compound  system  functional  remark  electron barrier Φ_e at the interface with negative bound polarization charge [eV]  n-type Schottky barrier with polarisation pointing towards the interface [eV]  hole SBH at the interface on the tail side of the polarization vector [eV]  hole SBH at the interface on the head side of the polarization vector [eV]
a shorted capacitor of polar (Pca21) Hf0.5Zr0.5O2 (001) between Mo(001) electrodes  8 cation planes thick, ordered alloy, bcc Mo strained to fit the film, abrupt single-domain model, polarization counted from cubic fluorite  TASK on r2SCAN+rVV10 geometries  the same calculation in HSE06 missed its lab check; the electrode is strained by up to 5.6%  1.77  2.10  3.56  3.24
(0001)-oriented wurtzite-type Al0.67Sc0.33N between Ru(0001) electrodes at zero bias  abrupt-interface single-domain model, film of 6 cation layers, zigzag-chain ordering of the minority cation, hcp Ru coherently strained to the film  PBEsol with a finer k-mesh on r2SCAN+rVV10 geometries  the same calculation in HSE06 missed its lab check; the film is so thin that its interfaces distort its middle  1.00  1.46  1.75  1.29
w-Al0.67Sc0.33N(0001) capacitor (Pt(111) electrodes, shorted, V = 0)  thickness 12 cation planes, cation-ordered alloy (zigzag chains of the less abundant cation), fcc-Pt strained in plane to the ferroelectric, atomically sharp interfaces, monodomain  LDA on r2SCAN+rVV10 geometries  the same calculation in HSE06 missed its lab check  1.51  1.80  1.28  0.99
(0001)-oriented wurtzite-type GaN between Re(0001) electrodes at zero bias  8 cation planes thick, hcp Re strained to fit the film, abrupt single-domain model  HSE06 band edges on the r2SCAN+rVV10 line-up  this method missed its lab check; in GaN, electron barriers came out too high and hole barriers too low  0.69  1.61  2.54  1.63
short-circuited RhAl/KNbO3/RhAl (001) heterostructure with Rh-terminated RhAl and with KNbO3 in the tetragonal P4mm phase  film: 17 cation layers, termination: NbO2, electrodes: RhAl (CsCl prototype) strained to the film, model: abrupt single-domain  TASK on r2SCAN+rVV10 geometries  the same calculation in HSE06 missed its lab check; the electrode is strained by up to 5.6%; sensitive to the k-mesh; carriers spilled into the film in r2SCAN+rVV10, so barriers and fields reflect a pinned band edge, not the interface  -0.04  -0.44  2.48  2.88
a shorted capacitor of tetragonal (P4mm) PbTiO3 (001) between Rh(001) electrodes  17 cation planes thick, ending in TiO2, fcc Rh strained to fit the film, abrupt single-domain model  PBEsol on r2SCAN+rVV10 geometries  the same calculation in HSE06 missed its lab check; carriers spilled into the film in r2SCAN+rVV10, so barriers and fields reflect a pinned band edge, not the interface  0.49  -0.34  1.15  1.98
a shorted capacitor of tetragonal (P4mm) PbZr0.5Ti0.5O3 (001) between VO2-ended SrVO3(001) electrodes  17 cation planes thick, ending in PbO, ordered alloy, cubic perovskite SrVO3 strained to fit the film, abrupt single-domain model  r2SCAN+rVV10  the same calculation in HSE06 missed its lab check; sensitive to spin; a band edge is near the Fermi level in r2SCAN+rVV10, so carriers may spill into the film  1.30  0.06  1.51  2.76
hexagonal wurtzite Al0.67Sc0.33N(0001) slab between the Ti-terminated (111) surfaces of two TiN electrodes shorted together  8 cation planes thick, ordered alloy with zigzag chains of the rarer cation, rock-salt TiN strained to fit the film, single domain, with 1/3 N added for each outermost cation at its top interface, polarized away from the top interface  r2SCAN+rVV10  the same calculation in HSE06 missed its lab check; the electrode is strained by up to 5.6%; an interface reacted; carriers spilled into the film in r2SCAN+rVV10, so barriers and fields reflect a pinned band edge, not the interface  -0.37  1.81  3.83  1.65